Within TASK, CSe2 (Cmce) (at 4 GPa) (remark: doubtful) is found to have a direction-averaged hole mass mh (harmonic mean) of 0.474 m₀.